First-principles data

harmonic transition-state theory on r²SCAN+rVV10//rev-vdW-DF2 gives the reaction acac* + HI* → Hacac* + I* on Cu(111) (Hacac: acetylacetone (enol), acac: acetylacetonate) (remark: the same calculation in rev-vdW-DF2 missed its lab check on barriers; no saddle, as the path falls straight to the products) a log10(kf/s⁻¹) at 200 °C, per site at unit coverages of 13.0, a log10(kf/s⁻¹) at 300 °C, per site at unit coverages of 13.1, a log10(kf/s⁻¹) at 400 °C, per site at unit coverages of 12.8 and a common logarithm of the rate constant of the back reaction in s⁻¹ per site, at 300 °C and unit coverages of 0.2.
harmonic transition-state theory on rev-vdW-DF2 predicts that the reaction Ni(tmeda)Cl2* → Ni(CH3N(CH2)CH2CH2N(CH3)CH3)Cl2* + H* on Ni/Si-terminated NiSi(111) precovered with 5.2 Cl per nm² (1.54 nm² cell, tmeda: tetramethylethylenediamine) (remark: this method missed its lab check on clean surfaces' barriers; the layer rearranges into a higher form than its reference, and a lower one may exist; the search may have missed a lower arrangement of the layer; may be too fast, as any rise to the separated fragments isn't counted) has a log10(k1/s⁻¹), forward step, T = 200 °C of -6.7, a log10(k1/s⁻¹), forward step, T = 300 °C of -3.4, a log10(k1/s⁻¹), forward step, T = 400 °C of -1.1 and a log10(sr) at 300 °C, with sr the reactive sticking coefficient without blocking by the layer of -11.1.
harmonic transition-state theory on optB88-vdW//rev-vdW-DF2 gives Ir(acac)3(ads) → Ir(CH3C(O)CC(CH3)O)(acac)2(ads) + H(ads) on Al-precovered Ir(111) (11.2 Al/nm²) (1.61 nm² cell, acac: acetylacetonate) (remark: the same calculation in rev-vdW-DF2 missed its lab check on clean surfaces' barriers; the surface itself rearranges; the layer rearranges into a higher form than its reference, and a lower one may exist; the search may have missed a lower arrangement of the layer; may be too fast, as any rise to the separated fragments isn't counted) a log10(k1/s⁻¹), forward step, T = 200 °C of 0.7, a log10(k1/s⁻¹), forward step, T = 300 °C of 2.9, a log10(k1/s⁻¹), forward step, T = 400 °C of 4.4 and a log10 of the reaction probability per gas-surface collision at 300 °C of 0.0.
harmonic transition-state theory on rev-vdW-DF2 predicts that the reaction PtCl2(CO)2* → PtCl2(CO)* + CO* on Si-terminated PtSi(011) (axes b < a < c) precovered with 3.8 N(CH3)2 per nm² (simulation cell of 1.58 nm² in the surface plane) (remark: this method missed its lab check on clean surfaces' barriers; an adsorbed state may be short-lived; it may split as it lands; DFT didn't follow the whole path; may be too fast, as any rise to the separated fragments isn't counted) has a log10(k1/s⁻¹), forward step, T = 200 °C of 9.3, a log10(k1/s⁻¹), forward step, T = 300 °C of 10.1 and a log10(k1/s⁻¹), forward step, T = 400 °C of 10.7.
harmonic transition-state theory on optB88-vdW//rev-vdW-DF2 predicts that the reaction Hf(CH3O)(MeCp)2* → Hf(CH3O)(MeCp)* + (MeCp)* on Si-terminated HfSi(210) (axes b < c < a) (remark: the same calculation in rev-vdW-DF2 missed its lab check on barriers; DFT didn't follow the whole path) has a log10(k1/s⁻¹), forward step, T = 200 °C of 6.6, a log10(k1/s⁻¹), forward step, T = 300 °C of 7.7, a log10(k1/s⁻¹), forward step, T = 400 °C of 8.6 and a common logarithm of the rate constant of the back reaction in s⁻¹ per site, at 300 °C and unit coverages of 4.0.
harmonic transition-state theory on rev-vdW-DF2 gives the reaction RhCl3* + Si* → RhCl2* + SiCl* on Si-terminated MnP-type RhSi(011) (axes b < a < c) precovered with 12.6 Si per nm² (simulation cell of 1.58 nm² in the surface plane) (remark: this method missed its lab check on clean surfaces' barriers; the surface itself rearranges; the layer rearranges into a higher form than its reference, and a lower one may exist; it may split as it lands; the barrier may be too high, as the path starts above the reactants' lowest state; the search may have missed a lower arrangement of the layer; may be too fast, as any rise to the separated fragments isn't counted; further bonds break past the saddle) a log10(kf/s⁻¹) at 200 °C, per site at unit coverages of -10.0, a log10(kf/s⁻¹) at 300 °C, per site at unit coverages of -5.9 and a log10(kf/s⁻¹) at 400 °C, per site at unit coverages of -3.1.
harmonic transition-state theory on rev-vdW-DF2 gives bond cleavage in CH3OH* yielding CH2OH* and H* on the (110) facet of Mo after preadsorption of 2.3 C5H4Et per nm² (simulation cell of 1.75 nm² in the surface plane) (remark: this method missed its lab check on clean surfaces' barriers) a log10(k1/s⁻¹), forward step, T = 200 °C of 5.2, a log10(k1/s⁻¹), forward step, T = 300 °C of 6.3, a log10(k1/s⁻¹), forward step, T = 400 °C of 7.1 and a common logarithm of the rate constant of the back reaction in s⁻¹ per site, at 300 °C and unit coverages of 1.3.
harmonic transition-state theory on rev-vdW-DF2 predicts that the elementary step CF2C(O)CHC(CF)O* → CC(O)CHC(CF2)O* + F* on the Al/Cu-terminated θ-CuAl2(101) surface (remark: this method missed its lab check on barriers) has a log10(k1/s⁻¹), forward step, T = 200 °C of 11.1, a log10(k1/s⁻¹), forward step, T = 300 °C of 11.3, a log10(k1/s⁻¹), forward step, T = 400 °C of 11.5 and a common logarithm of the rate constant of the back reaction in s⁻¹ per site, at 300 °C and unit coverages of -9.0.
harmonic transition-state theory on r²SCAN+rVV10//rev-vdW-DF2 predicts that bond cleavage in CH3OH* yielding CH2OH* and H* on the (211) facet of Rh after preadsorption of 1.7 C5H4Et per nm² (simulation cell of 1.78 nm² in the surface plane) (remark: the same calculation in rev-vdW-DF2 missed its lab check on clean surfaces' barriers; the slab's lower magnetic state isn't used) has a log10(k1/s⁻¹), forward step, T = 200 °C of 8.0, a log10(k1/s⁻¹), forward step, T = 300 °C of 8.6, a log10(k1/s⁻¹), forward step, T = 400 °C of 9.1 and a common logarithm of the rate constant of the back reaction in s⁻¹ per site, at 300 °C and unit coverages of 5.3.
harmonic transition-state theory on RPBE//rev-vdW-DF2 gives the reaction Hf(NH3)CpCl3* → Hf(NH3)CpCl2* + Cl* on Hf/N-terminated HfN(100) (remark: an adsorbate's ring lies on the surface, and has nearly left its metal) a log10(k1/s⁻¹), forward step, T = 200 °C of 5.7, a log10(k1/s⁻¹), forward step, T = 300 °C of 6.8 and a log10(k1/s⁻¹), forward step, T = 400 °C of 7.6.
harmonic transition-state theory on rev-vdW-DF2 predicts that the elementary step NH3* + F* → NH2* + HF* on Co/Si-terminated CoSi2(110) (remark: this method missed its lab check on barriers) has a log10(kf/s⁻¹) at 200 °C, per site at unit coverages of -1.6, a log10(kf/s⁻¹) at 300 °C, per site at unit coverages of 0.9, a log10(kf/s⁻¹) at 400 °C, per site at unit coverages of 2.7 and a common logarithm of the rate constant of the back reaction in s⁻¹ per site, at 300 °C and unit coverages of 8.0.
harmonic transition-state theory on r²SCAN+rVV10//rev-vdW-DF2 predicts that the reaction Ru(Me-amd)2(CO)2* + H* → Ru(Me-amd)(CO)2* + HMe-amd* on Al/Ru-terminated RuAl(110) (HMe-amd: N,N'-dimethylacetamidine, Me-amd: N,N'-dimethylacetamidinate) (remark: the same calculation in rev-vdW-DF2 missed its lab check on barriers; only an estimate, as no saddle converged; the slab's lower magnetic state isn't used) has a log10(kf/s⁻¹) at 200 °C, per site at unit coverages of 1.4, a log10(kf/s⁻¹) at 300 °C, per site at unit coverages of 3.8, a log10(kf/s⁻¹) at 400 °C, per site at unit coverages of 5.4 and a common logarithm of the rate constant of the back reaction in s⁻¹ per site, at 300 °C and unit coverages of 1.7.